Calculations on Ca₄TaN₄ (P1̄, No. 2) with DFT (r2SCAN) yield a cohesive energy per atom with spin-orbit coupling (SOC) of 5.19 eV/atom.

With r2SCAN with spin–orbit coupling, we obtain for MnAs3 (Pnma) a magnetic anisotropy constant K of 0.40 MJ/m³, a magnetic anisotropy energy (MAE) of 0.21 meV per magnetic atom, a magnetocrystalline anisotropy field μ₀H_A of 2.0 T, a dimensionless magnetic hardness (κ) of 1.41 and an upper bound on (BH)_max of 51 kJ/m³.

Calculations on 197Au Mössbauer spectroscopy of AuSn₃Se₄ (I4/mmm, No. 139) with r2SCAN+rVV10 yield an electric quadrupole splitting at the gold nucleus of -0.08 mm/s.

With r2SCAN with spin–orbit coupling, we obtain for Fe₃Ni₁₂Al (P4/mmm, No. 123) a magnetic anisotropy constant K of -0.10 MJ/m³ and a magnetic anisotropy energy (MAE) of -0.0079 meV per magnetic atom.

With r2SCAN with HSE06 band edges, we obtain for Mg on Sc's site in SrSc2(SeO3)4 (P-1) (site 1b at 0 0 0.5, in the growth that favours it most) (remark: further charges may be stable) a ΔH_f (E_F = E_VBM + E_g/2) of -0.43 eV.

With r2SCAN with spin–orbit coupling, we obtain for GdVO₄ (P4/nbm, No. 125) a Gd orbital moment for magnetization along the c axis of 0.013 μ_B and an orbital magnetic moment of gadolinium with spins along the b axis of 0.014 μ_B.

Calculations on Y₃InS (Cmcm, No. 63) with r2SCAN+rVV10 yield a S quadrupolar coupling constant C_Q (absolute value) of 2.45 MHz and a highest NQR transition frequency for S of 1.29 MHz.

Calculations on Ca₂BiIrO₆ (P2₁/c, No. 14) with DFT (r2SCAN) yield a V_zz(Ir) of 15.7 ×10²¹ V/m², an asymmetry parameter of the electric field gradient at Ir of 1, an Ir quadrupolar coupling constant C_Q (absolute value) of 310 MHz and a highest NQR transition frequency for Ir of 179 MHz.

Calculations on BaAuGa (P6̄m2, No. 187) with DFT (r2SCAN) yield an Au quadrupolar coupling constant C_Q (absolute value) of 513 MHz, a highest NQR transition frequency for Au of 256 MHz, a V_zz(Ga) of 6.69 ×10²¹ V/m², an asymmetry parameter of the electric field gradient at Ga of 0.00, a Ga quadrupolar coupling constant C_Q (absolute value) of 27.7 MHz and a highest NQR transition frequency for Ga of 13.8 MHz.

With DFT (r2SCAN), we obtain for ZrNb(PO4)3 (R3c) (at 300 K) a frequency below which phonons contribute 50% of κ_L of 88 cm^-1 and a frequency below which phonons contribute 90% of κ_L of 267 cm^-1.

With r2SCAN with HSE06 band edges, we obtain for an Inᵢ center in BaIn₂O₄ (P2₁/m, No. 11) (in the growth that favours it most) (remark: further charges may be stable) a ΔH_f (E_F = E_VBM + E_g/2) of 0.86 eV.

Calculations on FeIrZn (Cmcm, No. 63) with DFT (r2SCAN) yield a V_zz(Ir) of -8.40 ×10²¹ V/m², an asymmetry parameter of the electric field gradient at Ir of 0.60, an Ir quadrupolar coupling constant C_Q (absolute value) of 166 MHz and a highest NQR transition frequency for Ir of 87.7 MHz.

Calculations on Mn₃Pt (P6₃/mmc, No. 194) with DFT (r2SCAN) yield a V_zz(Mn) of 1.60 ×10²¹ V/m², an asymmetry parameter of the electric field gradient at Mn of 0.17, a V_zz(Pt) of 15.9 ×10²¹ V/m² and an asymmetry parameter of the electric field gradient at Pt of 0.07.

Calculations on the 193Ir Mössbauer spectrum of Co2Rh5Ir2 (C2/m) with DFT (r2SCAN) yield an electric quadrupole splitting at the iridium nucleus of 0.55 mm/s, a V_zz(Ir) of 3.57 ×10²¹ V/m² and an asymmetry parameter of the electric field gradient at Ir of 0.13.

Calculations on grumiplucite (Bi2HgS4) (C2/m) with HSE06 with spin–orbit coupling yield a Seebeck coefficient along the most conductive principal axis at 600 K without doping of -480 μV K⁻¹, a Seebeck coefficient S of the undoped material at 600 K along the axis of second-highest conductivity of -958 μV K⁻¹, an intrinsic S at T = 600 K along the principal axis with the smallest σ of 140 μV K⁻¹ and an intrinsic S at T = 900 K along the principal axis with the smallest σ of 24 μV K⁻¹.

With DFT (r2SCAN), we obtain for WRh₄Ir₂ (C2/m, No. 12) a V_zz(Ir) of 4.88 ×10²¹ V/m², an asymmetry parameter of the electric field gradient at Ir of 0.42, an Ir quadrupolar coupling constant C_Q (absolute value) of 96.3 MHz and a highest NQR transition frequency for Ir of 49.5 MHz.

Calculations on WN on AlGaN₂(0001̄) with DFT (r2SCAN) yield an interface energy of -0.79 J/m².

Calculations on a Mo(V) center in V₂WO₈ (Cm, No. 8) (site 2a at 0.38 0 0.21, in the growth that favours it most) with r2SCAN with HSE06 band edges (remark: further charges may be stable) yield a defect formation energy at the valence band maximum (q = +1) of -2.60 eV.

With DFT (r2SCAN), we obtain for CsNaBiF6 (P-31c) a formation energy from the elements of -2.6 eV/atom.

Calculations on Rb₂BiF₆ (P2₁/c, No. 14) with DFT (r2SCAN) yield a nearest-neighbour Bi–F distance of 2.13 Å and a nearest-neighbour Rb–F distance of 2.83 Å.

Calculations on Cu₂NiBr₈ (P1̄, No. 2) with r2SCAN+U+rVV10 yield a m_dh* of 5.9 m0, a N_V (300 K) of 3.6e+20 per cm³ and an E(VB) − E(VB−1) in the spin channel of the valence-band maximum of 0.01 eV.

With r2SCAN with HSE06 band edges, we obtain for an Al(Ti) center in anatase (TiO₂) (in the growth that favours it most) a defect formation energy at the valence band maximum (q = +3) of -0.47 eV and a defect formation energy at the valence band maximum (q = +2) of -0.20 eV.

With GW (G0W0@r2SCAN), we obtain for Cu2MoO4 (Fddd) a calculated E_g of 2.7 eV.

With DFT (r2SCAN), we obtain for La2Cu3AuGe4 (P-4m2) an Au quadrupolar coupling constant C_Q (absolute value) of 79.9 MHz and a highest NQR transition frequency for Au of 40.0 MHz.

With DFT (r2SCAN), we obtain for Rh2B (Pnma) a hyperbolic spectral bandwidth Δ(ħω) of 0.00 eV.

With GW (G0W0@r2SCAN), we obtain for CaCu₂S₂ (P3̄m1, No. 164) a calculated smallest direct band-gap energy E_g,dir of 2.46 eV, a calculated band gap with SOC of 2.45 eV and a calculated direct band gap with SOC of 2.45 eV.

Calculations on Sc3CuSn3 (C2/m) with DFT (r2SCAN) yield a stiffness matrix element C25 of 0.0 GPa and a stiffness matrix element C35 of 1.6 GPa.

Calculations on the 193Ir Mössbauer spectrum of Ti2Mn2RhIrGe2 (P-4m2) with DFT (r2SCAN) yield an electric quadrupole splitting at the iridium nucleus of -0.07 mm/s, a V_zz(Ir) of -0.47 ×10²¹ V/m² and an asymmetry parameter of the electric field gradient at Ir of 0.00.

Calculations on La₂RhAu₃Al₄ (P4̄m2, No. 115) with DFT (r2SCAN) yield a V_zz(Rh) of 0.78 ×10²¹ V/m².

With r2SCAN with spin–orbit coupling, we obtain for VCoNi₆ (Amm2, No. 38) a magnetic anisotropy constant K of 0.38 MJ/m³, a magnetic anisotropy energy (MAE) of 0.068 meV per magnetic atom, a magnetocrystalline anisotropy field μ₀H_A of 2.2 T, a dimensionless magnetic hardness (κ) of 1.61 and an upper bound on (BH)_max of 37 kJ/m³.

With DFT (r2SCAN), we obtain for K₃Na₂BiF₉ (P3̄m1, No. 164) a nearest-neighbour Bi–F distance of 2.13 Å, a nearest-neighbour Na–F distance of 2.18 Å and a nearest-neighbour K–F distance of 2.57 Å.

With DFT (r2SCAN), we obtain for CrNi₃Pd₄ (C2/m, No. 12) a formation energy from the elements of 0.0 eV/atom.